formula	space group	system	method	result
hexagonal GeI₂	P6₃mc, #186	2D form, 2 monolayers	HSEsol	ionization energy 6.28 eV
orthorhombic LaYCo₂	Amm2, #38	(010) surface, 4.0 Å thick	r2SCAN meta-GGA	E_vac − E_F 2.68 eV
orthorhombic Sn₄Cd₂Te₅S	Cmmm, #65	-	HSE06 hybrid DFT	density of electronic states g(E) within roughly 0.4 eV on either side of the Fermi level 0.112 states/eV per atom
trigonal AuNiBi₂	P3̄m1, #164	(101̄0) surface, 15.0 Å thick	DFT (PBEsol)	surface energy per unit area 0.66 J/m^2
NdSbTe	P4/nmm	-	r2SCAN meta-GGA	formation energy per atom -1.40 eV per atom
Cs2Rb2ZnBi2	R-3m	-	HSE06 hybrid DFT	cell volume per atom 54.1 Å³/atom
tetragonal TaPd	P4/nmm, #129	Ca atom occupying a Ta lattice site, substituted fraction x = 1/16	DFT (PBEsol)	substitutional energy 1.15 eV
hexagonal ordered Ge₁.₅Si₁.₅N₄	P6̄, #174	neutral Si interstitial, cell size N_atoms = 28	DSH	theoretical widest DOS gap near the Fermi level E_F 3.418 eV; theoretical ε(lowest unoccupied) − ε(highest occupied) 1.589 eV
rhombohedral Mg₂IrCuO₆	R3, #146	Ni atom occupying a Cu lattice site, substituted fraction x = 1/4	HSEsol	net spin magnetization integrated over the cell 1 Bohr magnetons; maximum local spin moment 1.613 Bohr magnetons
tetragonal CaPdIn₅	P4/mmm, #123	neutral missing Pd atom, cell size N_atoms = 28	rev-vdW-DF2	density of electronic states g(E) within roughly 0.4 eV on either side of the Fermi level 0.393 states/eV per atom
triclinic ordered Ta₀.₅Nb₀.₅W₂	P1̄, #2	-	DFT (PBEsol)	theoretical energy gap 0.00 eV
ThC	-	(001)-oriented slab, approximately 8 Å thick, with Nb on the outermost Th sites	PBEsol+SOC	density of electronic states g(E) within roughly 0.2 eV on either side of the Fermi level 0.587 states/eV per atom